{"compound": "wurtzite ZnS", "system": "(101̄0) slab, film 16.4 angstroms in thickness", "method": "PBE", "ionization energy [eV]": 6.0, "observed": "ZnS (phase not stated): ionisation energy = 7.5 eV"}
{"compound": "Cs3BrI2", "space_group": "Cmmm", "system": "(100) surface, 6.3 Å film", "method": "PBE0@PBE", "ionization energy [eV]": 5.9}
{"compound": "lanthanum yttrium oxide (LaYO₃)", "space_group": "Cm, monoclinic", "system": "N dopant on an O site (next to 1 La and 2 Y), with 11.1% nitrogen", "method": "PBE", "lattice constant a [Å]": 13.64, "lattice constant b [Å]": 3.793, "lattice constant c [Å]": 9.270, "mean distance from the doped site to its 3 nearest neighbours [Å]": 2.350, "change in volume per atom [%]": 1.337}
{"compound": "iridium platinum palladium silicide (Ir₂PtPdSi₄)", "space_group": "Pm, monoclinic", "system": "In dopant on a Si site (site 4 of 4), with 25% indium", "method": "PBEsol", "density of states within about 0.4 eV of the Fermi level [states/eV per atom]": 0.275}
{"compound": "Ga₆SeS₅", "system": "two-dimensional crystal", "method": "PBE", "mean distance to the nearest neighbour [Å]": 2.383, "height between the outermost atoms [Å]": 4.807, "lattice constant a [Å]": 6.358, "mean distance from Se to its 3 nearest neighbours [Å]": 2.482, "mean distance from S to its 3 nearest neighbours [Å]": 2.375}
{"compound": "cobalt zinc oxide (Co₃Zn₂O₈)", "space_group": "P6₃mc, hexagonal", "system": "neutral Zn on the Co site, 26-atom host supercell", "method": "optB86b-vdW", "remark": "doubtful: the moment doesn't fit the electron count, so bands are partly filled on this k-mesh", "calculated gap between filled and empty levels [eV]": 0.000}
{"compound": "ordered Li₃Cd₀.₅Zn₀.₅", "space_group": "R3̄m, rhombohedral", "system": "Mn dopant on a Li site (next to 1 Cd, 10 Li and 3 Zn), 1/24 substitution", "method": "PBEsol", "lattice constant a [Å]": 4.533, "lattice constant c [Å]": 22.28, "mean distance from the doped site to its 14 nearest neighbours [Å]": 2.904, "change in volume per atom [%]": -1.518}
{"compound": "InGaS3", "space_group": "Cm", "system": "(010) surface, 7.6 Å film", "method": "r²SCAN+D3(BJ)", "remark": "doubtful: it includes the strain energy of another functional's geometry", "surface energy [J/m2]": 0.4}
{"compound": "Bi₃SbSe₃Te₃", "space_group": "Cm, monoclinic", "system": "two-dimensional crystal, layer count 2", "method": "LDA", "calculated band gap [eV]": 0.5}
{"compound": "GeSiN2O", "space_group": "Cc", "system": "(010) surface, 5.6 Å film", "method": "HSE06@PBE", "electron affinity [eV]": 3.8}
{"compound": "NiSbSe₄", "space_group": "P2/m, monoclinic", "system": "neutral Sb interstitial, 24-atom supercell, elemental reference states", "method": "PET-OMat-S (machine-learned potential)", "remark": "doubtful: it relaxed to a cell whose proportions differ from the given one's by over 8%", "defect formation energy [eV]": 0.5}
{"compound": "yttrium scandium indium nitride (YScInN₃)", "system": "(010) slab, roughly 7 angstroms thick, using the ordered phase's crystallographic axes, outermost yttrium atoms replaced by aluminum", "method": "PBE", "mean distance to the nearest neighbour [Å]": 2.177, "height between the outermost atoms [Å]": 4.660, "distance from a replaced site to the nearest atom of the rest of the film [Å]": 1.981}